First-principles data

We ran DFT-LDA on Li₂AgAl (F4̄3m) and found that its density of states within about 0.4 eV of the Fermi level is 0.337 states/eV per atom. We ran SCAN on Ta2AsP (Imm2) and found that its density of states within about 0.4 eV of the Fermi level is 0.175 states/eV per atom. We ran DFT-LDA on Ga substituting for Sn in SnSiGe2 (P3m1) (1 in 9) and found that its density of states within about 0.4 eV of the Fermi level is 0.110 states/eV per atom. When Na₂Ti₂Sb₂O (I4/mmm) is calculated with GGA-PBE, the density of states within about 0.4 eV of the Fermi level is 0.483 states/eV per atom. We ran r2SCAN meta-GGA on a neutral N-site vacancy (VN) (site 2 of 3) in YSc₅N₆ (P3̄m1) (36-atom cell) and found that its density of states within about 0.4 eV of the Fermi level is 0.101 states/eV per atom. We ran GGA-PBEsol on WMoC (P2₁2₁2) (remark: doubtful: the average over energy may be far from the value at the Fermi level itself, and can even change the other way) and found that its density of states within about 0.4 eV of the Fermi level is 0.517 states/eV per atom. When Hf-site Nb (NbHf) in a sheet of HfSeTe (14.3% Nb) is calculated with GGA-PBEsol (remark: doubtful), the density of states within about 0.4 eV of the Fermi level is 0.362 states/eV per atom. When ordered GaAs₀.₂₅Sb₀.₇₅ (R3m) is calculated with DFT-LDA (remark: doubtful), the density of states within about 0.4 eV of the Fermi level is 0.045 states/eV per atom.